Computed values

According to a mean-field microkinetic model on r²SCAN+rVV10//rev-vdW-DF2 (worse than guessing on published processes), thermal-mode ALD Mo on Mo(110) (precursor: MoF5, co-reactant: H2O) (doses: 10 Pa for 2 s then 100 Pa for 10 s, with 5 s purges) (remark: this model missed its lab check; saturation is unsure, as dense layers rebuild the surface; no growth of Mo, with solid MoO2 favoured; that may be false, as this functional puts deposition too far uphill; the outcome rests on a by-product's vapour pressure, which is very unsure) has a net Mo growth per cycle at 200 °C of 0.00 atoms/nm².